Simulation summary

At the r2SCAN meta-GGA level, TiAuZnAl in P2/m shows a volumetric mass density of 8.984 g cm⁻³, an average nearest-neighbour interatomic distance of 2.787 Å and an average distance from Al to its 12 nearest neighbors of 2.804 Å. According to DFT-LDA, the (010) face of strontium tin telluride SrSn₂Te₃ in Immm (film 9.6 angstroms in thickness) (remark: doubtful: it includes the strain energy of another functional's geometry) has a surface energy σ of 0.4 J/m^2. According to HSE06 hybrid DFT, the titanium niobium germanide Ti₃Nb₃Ge₄ in C2 has an average DOS within approximately ±0.4 eV of the Fermi level of 0.292 states/eV per atom. According to DFT (PBEsol), a neutral H interstitial defect in PtPbAsO₆ in P312 (27-site supercell, all Δμ = 0 relative to the elemental phases) has a formation enthalpy of -1.3 eV.